{"compound": "LuNaPo2", "space_group": "#166", "system": "ε_[11-20] = +1.6%, uniaxial", "method": "DFT (r2SCAN)", "energy relative to the unstrained cell [meV/atom]": 1.411, "uniaxial stress, positive in tension [GPa]": 0.851}
{"compound": "CNb2Sb MAX phase", "space_group": "#194", "method": "HISS", "remark": "without LO-TO splitting", "highest zone-center phonon [cm-1]": 627}
{"compound": "Au2Cs2KP2Rb", "space_group": "#6", "method": "DFT-PBEsol", "volume [Å³/atom]": 31.2}
{"compound": "Nb2RuTi2", "space_group": "#166", "method": "SCAN+rVV10", "density of states within about 0.2 eV of the Fermi level [states/eV per atom]": 1.099}
{"compound": "BClS", "space_group": "#11", "method": "r²SCAN+D3(BJ)", "remark": "without LO-TO splitting", "highest zone-center phonon [cm-1]": 934}
{"compound": "Zn6SSe2Te3", "space_group": "Pm", "method": "WC", "calculated band gap [eV]": 0.81}
{"compound": "CuY2ScN", "space_group": "P4/mmm", "method": "r²SCAN+D3(BJ)-ATM", "calculated band gap [eV]": 0.00}
{"compound": "CaS4Sn2Sr", "space_group": "#10", "method": "DFT (r2SCAN)", "formation energy [eV/atom]": -1.40}
{"compound": "AlRh2Zn", "space_group": "#225", "system": "ε_[001] = +2%, uniaxial", "method": "SOGGA11", "remark": "without LO-TO splitting", "highest zone-center phonon [cm-1]": 269}
{"compound": "HfVW2", "space_group": "F-43m", "method": "SOGGA", "formation energy [eV/atom]": 0.06}
{"compound": "Bi2LaY", "space_group": "#166", "system": "biaxially strained by +1% in the (10-10) plane, cell otherwise fixed", "method": "MACE-MPA-0 (machine-learned potential)", "lowest optical phonon at the zone centre (negative if imaginary) [cm⁻¹]": 76.12}
{"compound": "K2NaSc3Se6", "space_group": "#8", "method": "DFT (LDA)", "remark": "doubtful: it includes the strain energy of another functional's geometry", "formation energy [eV/atom]": -1.62}